Simulation summary

r2SCAN on HSE06 geometries predicts that the (Ti$_\text{Hf}$–Sc$_\text{Hf}$) defect complex in monoclinic HfO$_2$ (q = 0, S = 1/2, approximately C1 symmetry) (remark: a lower, rearranged state exists) has a net unpaired spin on all hafnium atoms combined of -0.04 electrons, a net unpaired spin on all oxygen atoms combined of 1.05 electrons, a net unpaired spin on all scandium atoms combined of -0.01 electrons and a net unpaired spin on all titanium atoms combined of 0.00 electrons.